First-principles data

amorphous SiO2 network, reaction Si-O + HF → Si-F + H-O of one molecule with one Si-O bond, at one 1.63 Å bond picked for a low transition state, with the attacked Si bonded to 4 O, and the leaving O to 2 Si at an angle of 125° to the bond
functional: PBE0-D3(BJ) on r2SCAN+rVV10 geometries
remark: the same calculation in r2SCAN+rVV10 missed its lab check on reaction energies; a learned potential made the glass
ΔE_r with respect to the isolated gas molecule and the empty glass host (exothermic if < 0): -0.79 eV

amorphous form of InGaZnO4, Zn atom (neighbours O at 1.92, 1.99, 2.01 and 2.01 Å; H at 1.76 Å; nearest metal Zn at 2.79 Å; 1.76 Å from the defect) at interstitial H (charge 0; as H on metal; nearest metals Zn at 1.7 Å, Zn at 1.8 Å, In at 2.4 Å, Zn at 2.5 Å and In at 3.2 Å)
functional: LAK on r2SCAN geometries
remark: a learned potential made the glass; the isotropic part lacks core polarization; this form is never the stable one in HSE06
zinc-67 isotropic hyperfine constant: -42.9 MHz
principal ⁶⁷Zn HFCC (smallest in magnitude): -26.4 MHz
principal ⁶⁷Zn hyperfine coupling constant of intermediate magnitude: -45.9 MHz
zinc-67 principal hyperfine parameter A of largest magnitude: -56.5 MHz

reaction Ru(C6H6)(chd)(g) + 24 N2O(g) → Ru(s) + 12 CO2(g) + 7 H2(g) + 24 N2(g), chd: 1,3-cyclohexadiene
functional: ωB97M(2) with measured sublimation enthalpies
remark: the same calculation in ωB97M-V missed its lab check
enthalpy change of the reaction at 298 K: -71.53 eV

hydroxylated (001)-oriented monoclinic HfO2 surface with 7.6 × 10¹⁴ bridging OH/cm², band of the antisymmetric C-H stretch of CH3 bonded to Si (6 modes per cell) at the reacting site after the step O-H* + SiMe3(NMe2) → O-SiMe3* + HNMe2, 1.1 nm² cell
functional: rev-vdW-DF2
remark: the product may have lower forms
⟨d⟩ of the stretching bonds: 1.103 Å